r2SCAN gives Ti2Hg2N [R-3m] a mean surface energy of the equilibrium shape of 0.66 J/m², a share of the equilibrium shape on its main form of face of 63 %, a flatness of the equilibrium shape of 3.13, an elongation of the equilibrium shape of 1, a sphericity of the equilibrium shape of 0.71 and a formation energy of a 5 nm particle of -0.778 eV per atom.

PBE0 gives Ba7Ca8Zn(O2)16 [P1] a computed band gap of 5.66 eV.

r²SCAN+rVV10 gives As10 Be3 Hg2 Si5 [I4̄] a volume of 20.7 Å³/atom.

r²SCAN+rVV10 predicts that Ca2YAgAsBr5 [R-3m] has a magnetic moment of 0.00 μB/atom.

r²SCAN+rVV10 gives a (001) slab of Na1 S3 W1 [P1̄] a surface energy of 0.34 J/m2.

PBEsol predicts that Ge2 Ni2 Sr1 [I4/mmm] has a magnetic moment of 0.00 μB/atom.

r²SCAN, against HSE06's band edges predicts that P on S's site in Ca4Ag4BAs3S12 [R3] has a defect's acceptor level, above the valence-band top of 1.63 eV, a defect's deepest level, from the nearer band edge of 1.63 eV, a peak energy of the acceptor's emission of 1.30 eV and a defect's classical barrier to capture of 0.88 eV.

r2SCAN gives PbZrO4 [Pc] a magnetic moment of 0.00 μB/atom.